[SCAN] 2H-NbS2 (P63/mmc), Au substituting for Nb, 1 in 8 (remark: doubtful: it includes the strain energy of another functional's geometry): substitutional energy = 4.07 eV
[mBEEF] RbKSn2Bi2 (P3m1), Te substituting for Bi (site 2 of 2), 1 in 8 (remark: doubtful: it includes the strain energy of another functional's geometry): substitutional energy = -0.25 eV